Calculated properties

NaCl-type Al0.75Sc0.25N with silicon substituting for 8.33% of the cations and carbon for 8.33% of the anions (fully relaxed, single Al32Sc12Si4C4N44 SQS) was studied in HSE06 on r2SCAN+rVV10 geometries (remark: not checked against measurements), where its valence-band maximum relative to that of the wurtzite phase, aligned at the anions equals 0.41 eV and its conduction-band offset relative to the wurtzite phase, aligned at the anions equals -0.51 eV.
AlN, layered hexagonal, buckling suppressed by constraint, cation-site dopants In (8.33%) and Y (8.33%) (fully relaxed, single Al40In4Y4N48 SQS) was studied in HSE06 on r2SCAN+rVV10 geometries (remark: not checked against measurements), where its valence-band maximum relative to that of the wurtzite phase, aligned at the anions equals 0.99 eV and its conduction-band offset relative to the wurtzite phase, aligned at the anions equals 0.26 eV.
Hf-doped rocksalt Zn0.67Mg0.33O with Hf on 4.17% of cation sites and charge-compensating cation vacancies on 4.17% (fully relaxed, single Zn28Mg16Hf2O48 SQS) was studied in HSE06 on r2SCAN+rVV10 geometries (remark: not checked against measurements), where its valence-band maximum relative to that of the wurtzite phase, aligned at the anions equals 0.21 eV and its conduction-band offset relative to the wurtzite phase, aligned at the anions equals 0.64 eV.
Within HSE06 on r2SCAN+rVV10 geometries, Mg-doped layered hexagonal BeO (4.17% of cation sites, layers held flat) (fully relaxed, single Be46Mg2O48 SQS) (remark: not checked against measurements) is found to have a valence-band maximum relative to that of the wurtzite phase, aligned at the anions of 0.00 eV and a conduction-band offset relative to the wurtzite phase, aligned at the anions of -1.61 eV.
Within HSE06 on r2SCAN+rVV10 geometries, rock salt AlN with As on 8.33% of the anion sites (supercell of Al48N44As4, σ_ij = 0 for all components) (remark: not checked against measurements) is found to have a valence-band maximum relative to that of the wurtzite phase, aligned at the anions of 1.13 eV and a conduction-band offset relative to the wurtzite phase, aligned at the anions of -0.85 eV.
Within HSE06 on r2SCAN+rVV10 geometries, rock salt Al0.75Sc0.25N with Zn on 2.08% of the cation sites and Zr on 2.08% of the cation sites (stress-free, one quasi-random Al34Sc12ZrZnN48 cell) (remark: not checked against measurements) is found to have a valence-band maximum relative to that of the wurtzite phase, aligned at the anions of 0.87 eV and a conduction-band offset relative to the wurtzite phase, aligned at the anions of -0.97 eV.
Within HSE06 on r2SCAN+rVV10 geometries, cubic zinc-blende Zn0.67Mg0.33O with Ce substituted on 4.17% of the cation sites and 4.17% of the cation sites left vacant for charge compensation (fully relaxed, single Zn28Mg16Ce2O48 SQS) (remark: not checked against measurements) is found to have a valence-band maximum relative to that of the wurtzite phase, aligned at the anions of 0.27 eV and a conduction-band offset relative to the wurtzite phase, aligned at the anions of -0.46 eV.
Within HSE06 on r2SCAN+rVV10 geometries, Al0.75Sc0.25N in the NaCl (B1) structure containing 2.08% zinc and 2.08% hafnium on the metal sites (fully relaxed, single Al34Sc12HfZnN48 SQS) (remark: not checked against measurements) is found to have a valence-band maximum relative to that of the wurtzite phase, aligned at the anions of 0.88 eV and a conduction-band offset relative to the wurtzite phase, aligned at the anions of -0.94 eV.